| compound | method | work of separation [J/m²] | shortest distance across [Å] | interface dipole [eV] |
|---|---|---|---|---|
| Li3NbO4(110)/GaAs(110) interface | r²SCAN+rVV10 | 0.570 | 2.01 | -1.46 |